DFT results

r2SCAN+rVV10 gives Te(10-10) (P3<sub>1</sub>21)/LaSF(001) (P4/nmm) a separation work of 0.307 J/m2, a closest atomic contact across the interface of 3.17 Å and an interface dipole potential of -0.197 eV.

r2SCAN+rVV10 with HSE06 band edges predicts that the Co(0001) (P6<sub>3</sub>/mmc)/SrZrO<sub>3</sub>(100) (Pm-3m) interface (remark: this method failed a lab check: a barrier's change between two metals on one substrate) has a Schottky barrier Φ<sub>n</sub> of 2.13 eV and a Schottky barrier Φ<sub>p</sub> of 2.72 eV.

r2SCAN meta-GGA gives Sc5In2Si [I4/mcm] a formation enthalpy of -0.6 eV per atom.

r2SCAN+rVV10 predicts that Fm-3m KCl(100) on P-3m1 CaMg2As2(0001) has a separation work of 0.292 J/m2, a closest atomic contact across the interface of 2.71 Å and an interface dipole potential of -1.37 eV.

r2SCAN+rVV10 predicts that P21/c GeS2(001) on Fd-3m Ge(111) has a separation work of 0.388 J/m2, a closest atomic contact across the interface of 2.31 Å and an interface dipole potential of 0.241 eV.

r2SCAN+rVV10 gives Ag(100) (Fm-3m)/SrZrO<sub>3</sub>(100) (Pm-3m) a closest atomic contact across the interface of 2.56 Å and an interface dipole potential of 1.45 eV.

r2SCAN+rVV10 predicts that PrB<sub>6</sub>(111) (Pm-3m)/TaAs(101) (I4<sub>1</sub>md) has a separation work of 1.60 J/m2, a closest atomic contact across the interface of 2.03 Å and a contact potential V<sub>c</sub> of -0.762 eV.

r2SCAN+rVV10 predicts that KGa<sub>3</sub>(110) (I-4m2)/InP(111)B (F-43m) has a separation work of 1.25 J/m2, a closest atomic contact across the interface of 2.42 Å and an interface dipole potential of -1.38 eV.

r2SCAN+rVV10 predicts that YPd<sub>3</sub>(111) (Pm-3m)/Bi<sub>2</sub>Te<sub>3</sub>(0001) (R-3m) (remark: this method failed a lab check: work of separation) has a separation work of 1.31 J/m2.

r2SCAN+rVV10 gives WN(10-10) (P-6m2)/InSe(0001) (R3m) a closest atomic contact across the interface of 3.22 Å and an interface dipole potential of -0.00844 eV.

HSE06 hybrid DFT predicts that GeSi7 [R3m] has an electron complexity factor (HSE06) of 7.8, a m<sub>e</sub>* (HSE06, lightest direction) of 0.28 m0, a maximum eigenvalue of the electron effective mass tensor at the HSE06 level of 0.29 m0, a HSE06 minimum direct CB1–CB2 splitting near the CBM of 0.13 eV, an assured Fermi surface complexity factor for electrons from HSE06 of 7.8 and an assured m*<sub>DOS</sub>,e (HSE06) of 1.10 m0.

a dielectric-dependent hybrid + SOC gives the interface of β-(Al<sub>x</sub>Ga<sub>1−x</sub>)<sub>2</sub>O<sub>3</sub> (x = 0.25) with β-Al<sub>x</sub>In<sub>1−x</sub>GaO<sub>3</sub> (x = 0.75), coherently strained to (−201)-oriented β-Ga<sub>2</sub>O<sub>3</sub> (remark: this method failed a lab check: barrier for holes) a hole barrier from the first layer into the second layer of -0.0747 eV.